orthorhombic MgCuAl (Imma)
functional: r²SCAN
remark: metallic, and in good metals electrons carry most of the heat
κe (Wiedemann–Franz, 300 K): 120 W/(m·K)
B/G: 1.46
longitudinal acoustic velocity: 6.54 km/s
sound velocity vT (shear mode): 3.91 km/s
average speed of sound: 4.33 km/s
Debye temperature: 516 K
lower limit of lattice thermal conductivity: 1.3 W/(m·K)